Calculated properties

a bilayer of SnSSe (S-Sn-Se from the bottom) on GaSe in AbbA CbA stacking, sites lettered from the bottom, anions in capitals, strained to a common lattice; HSE06-D3(BJ) on r²SCAN+rVV10 geometries (remark: not checked against measurements; sensitive to the layer spacing, which this method didn't relax); E − E(AbbA BaC) -9.01 meV per unit cell
bilayer of ZrSSe (Se-Zr-S from the bottom) on GaSe with its upper layer shifted 5/6 of the cell's long diagonal from AbbA AcB stacking, sites lettered from the bottom, anions in capitals, strained to a common lattice, AbbA BaC is at 1/3; r²SCAN+rVV10 (remark: not checked against measurements); E − E(AbbA BaC) 35.45 meV per unit cell; vertical separation between the closest atomic planes of neighboring layers 3.545 Å; electrostatic potential of the top vacuum region relative to the bottom one -46.7 mV
an antiparallel bilayer of MgBr2 on GaSe in AbbA CbA stacking, sites lettered from the bottom, anions in capitals, strained to a common lattice; HSE06-D3(BJ) on r²SCAN+rVV10 geometries (remark: not checked against measurements; sensitive to the layer spacing, which this method didn't relax); E − E(AbbA BaC) -2.69 meV per unit cell